DFT results

amorphous Ni48Al12C40 (melt-quenched) was studied in DFT (PBEsol) (remark: some light atoms bonded to each other; not fully relaxed; a learned potential made the glass), where its shortest d(Al–Al) equals 2.68 Å, its shortest Al–C distance equals 1.95 Å, its shortest Al–Ni distance equals 2.31 Å, its shortest d(C–C) equals 1.31 Å, its shortest C–Ni distance equals 1.79 Å and its shortest d(Ni–Ni) equals 2.27 Å.